Simulation summary

monoclinic Ba6ZnIn3Ge4 in C2 by SOGGA (remark: doubtful: it includes the strain energy of another functional's geometry) => energy relative to the composition-weighted average of Ba3Zn2Ge2 and Ba3In2Ge2 in their Immm forms 3.678 meV per atom